Calculated properties

DFT-r2SCAN run on trigonal palladium nickel silicide (PdNiSi) (P31m), Sb_Si defect (next to 6 Ni and 3 Pd), substituted fraction x = 1/9 finished: energy of substitution = 1.90 eV
DFT (LDA) run on rhombohedral zinc gallium aluminum oxide (Zn₂GaAl₃O₈) (R3̄m), N_O defect (next to 2 Al, 1 Ga and 1 Zn), substituted fraction x = 1/16 (remark: doubtful: it includes the strain energy of another functional's geometry) finished: energy of substitution = 5.25 eV
DFT-PBEsol run on Sr (Fm-3m), Ca substituting for Sr, 1 in 27 (remark: doubtful) finished: energy of substitution = 0.04 eV
SevenNet-0 (machine-learned potential) run on trigonal hafnium titanium selenide (HfTiSe₄) (P3̄m1), S_Se defect (next to 3 Ti), substituted fraction x = 1/16 (remark: doubtful: it includes the strain energy of another functional's geometry) finished: energy of substitution = -0.17 eV
MACE-MPA-0 (machine-learned potential) run on trigonal Ga₃PAs₂ (P3m1), C_P defect, biaxially strained by +0.5% in the (0001) plane ({111} in cubic notation), substituted fraction 1/4 finished: energy of substitution = 2.86 eV
DFT-PBE run on Ge₂S₃Se, Te_S defect (site 2 of 3) in a sheet, substituted fraction x = 1/18 finished: energy of substitution = 0.60 eV
DFT-PBE run on orthorhombic cadmium manganese telluride (CdMnTe₂) (Cmmm), I_Te defect (next to 4 Cd and 2 Mn), substituted fraction x = 1/16 finished: energy of substitution = -0.46 eV
DFT-r2SCAN run on tetragonal YOCl (P4/nmm), Ba_Y defect, substituted fraction x = 1/8 (remark: doubtful) finished: energy of substitution = 4.50 eV
SevenNet-l3i5 (machine-learned potential) run on trigonal SnSi₅C₆ (P3m1), Al_Sn defect, substituted fraction x = 1/4 finished: energy of substitution = -2.62 eV
DFT-r2SCAN run on hexagonal tantalum tungsten nitride (Ta₃WN₄) (P6̄m2), Bi_Ta defect (site 2 of 2), substituted fraction x = 1/12 finished: energy of substitution = 6.90 eV
DFT-r2SCAN run on orthorhombic SiGe (I2₁2₁2₁), Bi_Si defect (site 2 of 2), substituted fraction x = 1/16 finished: energy of substitution = 1.69 eV
PBE+D3(BJ) run on trigonal SnSSe (P3m1), P_S defect (site 2 of 2), substituted fraction x = 1/8 finished: energy of substitution = 1.86 eV